DFT results

Crystal & Symmetry & Case & Functional & Remark & ZPL position for hole capture by a center of charge +1 [eV] & E$_{rel}$ (h⁺ capture at q = +1) [eV] & Average phonon energy for hole capture in charge state +1 [meV] & Lower-bound estimate of the Huang–Rhys parameter S for hole trapping in charge state +1 & Classical hole capture barrier from the configuration coordinate diagram (initial charge +1) [eV] & Emission FWHM at room temperature for hole capture in charge state +1 [eV] \\
\hline
GeAsSe & #52 & Mn interstitial defect & r2SCAN+rVV10 with HSE06 band edges & a lower state may be missing; a charge may not be stable & 1.53 & 0.86 & 15 & 57.9 & 0.13 & 0.50 \\